Computed values

## trigonal ordered InP0.5Sb0.5 in #156
PET-OMAD-S (machine-learned potential) results
remark: without LO-TO splitting
top zone-centre optical mode: 287 cm⁻¹

## La2Cu2Cd in Cmmm
SevenNet-l3i5 (machine-learned potential) results
remark: without LO-TO splitting
top zone-centre optical mode: 165 cm⁻¹

## NbWSi4 in Cmmm
PBEsol results
remark: without LO-TO splitting
top zone-centre optical mode: 400 cm⁻¹

## monoclinic Bi5SbSeTe8 in #8
MACE-MPA-0+D3(BJ) (machine-learned potential) results
remark: without LO-TO splitting
top zone-centre optical mode: 164 cm⁻¹

## tetragonal ordered Sc0.8In0.2N in #139
PET-OMat-S+D3(BJ) (machine-learned potential) results
remark: without LO-TO splitting
top zone-centre optical mode: 633 cm⁻¹

## monoclinic NbHfS4 in #10
PBE+D3(BJ) results
remark: without LO-TO splitting
top zone-centre optical mode: 363 cm⁻¹

## Ge2SSe in P21/m
rVV10 results
remark: without LO-TO splitting
top zone-centre optical mode: 283 cm⁻¹

## rhombohedral Cs2HF in #166
SevenNet-0+D3(BJ) (machine-learned potential) results
remark: without LO-TO splitting
top zone-centre optical mode: 548 cm⁻¹